[hybrid DFT (HSE06)] RbScGaF7 in #38: optical absorption threshold at 10 per micron = 8.602 eV, reflectance (589 nm) = 3.776 %, refractive index at 589 nm = 1.482, 589 nm extinction coefficient = 0.000, refractive index at 193 nm = 1.596, 193 nm extinction coefficient = 0.000
[DD-RSH-CAM] Mg2LaTaO6 in R-3, at 10 GPa: optical absorption threshold at 10 per micron = 7.356 eV, reflectance (589 nm) = 9.309 %, refractive index at 589 nm = 1.878, 589 nm extinction coefficient = 0.000, refractive index at 193 nm = 2.252, 193 nm extinction coefficient = 0.000
[RS-DDH] KAgC2N2 in #166: optical absorption threshold at 10 per micron = 6.593 eV, reflectance (589 nm) = 4.281 %, refractive index at 589 nm = 1.522, 589 nm extinction coefficient = 0.000, refractive index at 193 nm = 1.938, 193 nm extinction coefficient = 0.006; vs experiment: KAgC2N2 (trigonal (F5_10), P-31c): refractive index = 1.6035 (at 589 nm, along c)
[LAK] Cs4TaNb3N8 in #81: optical absorption threshold at 10 per micron = 2.593 eV, reflectance (589 nm) = 23.59 %, refractive index at 589 nm = 2.888, 589 nm extinction coefficient = 0.000, refractive index at 193 nm = 2.135, 193 nm extinction coefficient = 1.040
[hybrid DFT (HSE06)] CsKTeF6 in #149, under +1.2% shear between [0001] and [11-20]: optical absorption threshold at 10 per micron = 5.540 eV, reflectance (589 nm) = 3.578 %, refractive index at 589 nm = 1.466, 589 nm extinction coefficient = 0.000, refractive index at 193 nm = 0.955, 193 nm extinction coefficient = 1.257
[hybrid DFT (HSE06)] Ag4C4N4Te3S in Pm, +4.5% biaxial strain in the (001) plane: optical absorption threshold at 10 per micron = 3.365 eV, reflectance (589 nm) = 13.13 %, refractive index at 589 nm = 2.137, refractive index at 193 nm = 1.535, 193 nm extinction coefficient = 1.250
[DFT (PBEsol)] K2NaYCl6 in #148, biaxially strained by +1.5% in the (0001) plane: optical absorption threshold at 10 per micron = 5.372 eV, reflectance (589 nm) = 7.728 %, refractive index at 589 nm = 1.770, 589 nm extinction coefficient = 0.000, refractive index at 193 nm = 1.526, 193 nm extinction coefficient = 0.419
[HSE06+D3(BJ)] ScBiSb2S3Te3 in #6 (remark: doubtful): optical absorption threshold at 10 per micron = 1.685 eV
[r2SCAN-L] InGaB2As4 in #8, at 10 GPa: optical absorption threshold at 10 per micron = 2.381 eV, reflectance (589 nm) = 36.24 %, refractive index at 589 nm = 4.011, 589 nm extinction coefficient = 0.231, refractive index at 193 nm = 1.607, 193 nm extinction coefficient = 2.979
[DFT (PBEsol)] Zn3SnSi2O8 in #12: optical absorption threshold at 10 per micron = 2.598 eV, reflectance (589 nm) = 15.56 %, refractive index at 589 nm = 2.303, 589 nm extinction coefficient = 0.000, refractive index at 193 nm = 2.015, 193 nm extinction coefficient = 0.763
[MS2] ThRhAs in F-43m: optical absorption threshold at 10 per micron = 1.338 eV, reflectance (589 nm) = 44.63 %, refractive index at 589 nm = 2.911, 589 nm extinction coefficient = 2.394, refractive index at 193 nm = 1.760, 193 nm extinction coefficient = 2.771
[r2SCAN+D3(BJ)] trigonal Se in P3121, +1.5% shear strain between [11-20] and [0001] (remark: doubtful: it relaxed to a cell whose proportions differ from the given one's by over 8%): optical absorption threshold at 10 per micron = 1.629 eV, reflectance (589 nm) = 34.59 %, refractive index at 589 nm = 3.759, 589 nm extinction coefficient = 0.582, refractive index at 193 nm = 1.669, 193 nm extinction coefficient = 1.160; vs experiment: unstrained Se (trigonal, P3121): refractive index = 3 (middle principal value)